Computed values

crystal & space group & system & method & remark & result & observed \\
\hline
Be$_2$Sn$_2$P$_3$As & #5 & +2.4% (001) biaxial strain & DFT (r2SCAN) & doubtful & mean electronic dielectric constant ε$_∞$ 10.37; directionally averaged long-wavelength refractive index 3.220 & - \\
strontium thallium tantalum oxide (Sr$_2$TlTaO$_6$) & #12 & - & DFT-PBEsol & - & electron effective mass m* 0.36 m_e & - \\
CaCP$_2$ & #166 & - & PBE0@PBE & - & calculated minimum direct band gap 2.170 eV & - \\
potassium gold telluride (KAuTe) & #216 & - & DFT-PBEsol & doubtful: the cell is unstable against strain in DFT & stiffness matrix element C11 71.56 GPa; stiffness matrix element C12 25.49 GPa; stiffness matrix element C44 -92.88 GPa & - \\
MgAl4As4Se & R3m & - & DFT (LDA) & - & atomic volume 23.0 Å^3/atom & - \\
Nb4Mn & I4/m & - & hybrid DFT (HSE06) & without LO-TO splitting & highest phonon wavenumber at q = 0 (without LO–TO splitting) 251 cm⁻¹ & - \\
intermetallic Ir$_2$Ag$_5$ & #12 & - & DFT-PBEsol & - & atomic volume 16.0 Å^3/atom & - \\
yttrium zirconium oxide (Y$_3$ZrO) & #221 & - & DFT (r2SCAN) & - & ν$_H$ 0.325 & - \\
Al2O3 & C2/m & - & HSE06+BSE & - & BSE refractive index at 589 nm 1.807 & Al2O3 (phase not stated): refractive index = 1.77 (at 589 nm) \\
Ba$_4$P$_2$ClBr & #10 & - & DFT-PBEsol & doubtful & ε$_s$ 16.5 & - \\
Pb$_4$Hg$_2$Se$_3$Te$_3$ & #8 & - & SevenNet-l3i5 (machine-learned potential) & doubtful: the cell is unstable against strain in DFT & bulk modulus K 17 GPa & - \\
tantalum molybdenum nitride (Ta$_2$MoN$_3$) & #155 & uniaxial strain ε = -1% along [0001] & DFT (r2SCAN) & - & mean transverse normal strain 0.246 % & - \\
CaTlSbBr$_2$F$_4$ & #5 & - & DFT-PBEsol & - & calculated band gap E$_g$ 3.02 eV & - \\
Sr$_2$SiS$_4$ & #40 & - & DFT (r2SCAN) & - & E$_f$ -1.82 eV/atom & - \\
chalcopyrite AgAlTe$_2$ & - & - & DFT (r2SCAN) & without LO-TO splitting & highest phonon wavenumber at q = 0 (without LO–TO splitting) 313 cm⁻¹ & - \\
Ca$_4$TaSbN$_6$ & #5 & - & DFT-PBEsol & doubtful & electron effective mass m* 0.49 m_e & - \\